Calculated properties

Ra2CdBi2 (space group Ibam, orthorhombic) was studied in r2SCAN with spin-orbit coupling, where its spin splitting at the valence edge in r2SCAN equals 0.000 meV, its Rashba coefficient of the valence edge in r2SCAN equals 0.00 eV Å, its spin splitting at the conduction edge in r2SCAN equals 0.000 meV, its Rashba coefficient of the conduction edge in r2SCAN equals 0.00 eV Å and its valley splitting of the valence edge in r2SCAN equals 0.000 meV.
Pr2NCl3 (space group Ibam, orthorhombic) was studied in PBE, where its density equals 4.50 g/cm³ and its energy above competing phases equals 9 meV/atom.
Mn2TlSbSe (space group I4mm, tetragonal) was studied in r2SCAN, where its largest atomic moment equals 4.05 μB, its magnetisation equals 0.00 T and its lead of parallel spins over the best other order equals -372.5 meV per magnetic atom.
PaUO4Cl2 (space group P-1) was studied in r2SCAN+rVV10, where its net magnetic moment equals 0.0 μB/atom.